Calculated properties

Sc15RuGe32 in #8, dilute-limit Ru incorporation; r2SCAN (remark: with the Ru on Ge); dopant heat of solution ΔH_sol: 0.52 eV; enthalpy of solution of the dopant at saturation: 1.49 eV; volume change per dopant atom: -0.8 Å3; binding energy E_bind between a dopant atom and a vacancy: 0.57 eV